First-principles data

Task: estimate the PBEsol result for MoTa$_2$O$_8$ in Cmm2, orthorhombic.
Answer: m$_h$* (harmonic average over directions) 2.398 m_0

Q: What does LDA give for BClBrI in P21/m?
A: The m$_h$* (harmonic average over directions) is 1.842 m_0, the G$_{VRH}$ is 4.00 GPa, the E$_{Hill}$ is 10.65 GPa and the VRH Poisson's ratio is 0.331.

Task: estimate the OFR2 result for SnTaNbO6 in Cm.
Answer: m$_h$* (harmonic average over directions) 1.834 m_0

Q: What does AM05+U give for Zn$_3$HgSe$_3$Te in Pmm2, orthorhombic?
A: The m$_h$* (harmonic average over directions) is 0.165 m_0.

Task: estimate the r²SCAN result for K$_2$Sr$_2$AsPO$_8$ in Amm2, orthorhombic (remark: doubtful).
Answer: m$_h$* (harmonic average over directions) 6.614 m_0

Q: What does LDA give for Mg2CdZnTe4 in Pmm2?
A: The m$_h$* (harmonic average over directions) is 0.256 m_0.

Task: estimate the rVV10 result for SnGeS$_4$ in P2$_1$, monoclinic.
Answer: m$_h$* (harmonic average over directions) 1.258 m_0

Q: What does rVV10 give for CdZn$_3$At$_8$ in P-3m1, trigonal?
A: The m$_h$* (harmonic average over directions) is 0.493 m_0, the G$_{VRH}$ is 6.79 GPa, the E$_{Hill}$ is 18.45 GPa, the elastic tensor component C$_{11}$ is 42.64 GPa, the elastic tensor component C$_{12}$ is 22.03 GPa and the elastic tensor component C$_{13}$ is 11.64 GPa.

Task: estimate the rSCAN result for Ga$_2$In$_4$P$_3$As$_3$ in P3m1, trigonal.
Answer: m$_h$* (harmonic average over directions) 0.102 m_0

Task: estimate the r²SCAN result for LiHBrI in Pm (remark: doubtful).
Answer: m$_h$* (harmonic average over directions) 0.709 m_0

Task: estimate the PBEsol result for BaPbBiTaO6 in Cm.
Answer: m$_h$* (harmonic average over directions) 0.494 m_0, G$_{VRH}$ 37.42 GPa, E$_{Hill}$ 100.7 GPa, VRH Poisson's ratio 0.345 and longitudinal wave velocity of the polycrystalline aggregate 4.187 km s⁻¹

Q: What does PBEsol give for ZrRb$_2$I$_6$ in Fm-3m, cubic (remark: doubtful)?
A: The m$_h$* (harmonic average over directions) is 0.779 m_0.

Q: What does r²SCAN give for Sc$_2$AgRbS$_4$ in P-6m2, hexagonal (remark: doubtful: two programs disagree under PBEsol)?
A: The m$_h$* (harmonic average over directions) is 0.648 m_0.

Q: What does rVV10 give for TeAsI in P6$_3$mc, hexagonal?
A: The m$_h$* (harmonic average over directions) is 0.655 m_0, the G$_{VRH}$ is 15.02 GPa, the E$_{Hill}$ is 38.16 GPa, the elastic tensor component C$_{11}$ is 59.20 GPa and the elastic tensor component C$_{12}$ is 21.46 GPa.

Task: estimate the WC result for CuKS in P-6m2, hexagonal.
Answer: m$_h$* (harmonic average over directions) 0.398 m_0

Task: estimate the r2SCAN+D4 result for Au$_3$Rb$_2$KCs$_3$Cl$_3$ in Cm, monoclinic (remark: doubtful).
Answer: m$_h$* (harmonic average over directions) 3.458 m_0